| Formula | Space group | System | Method | Theoretical occupied-unoccupied gap [eV] |
|---|---|---|---|---|
| triclinic HfS8TiZr2 | No. 1 | Br at the S position (site 8 of 8), 1 of 16 replaced | HSE06+D3(BJ) | 0.000 |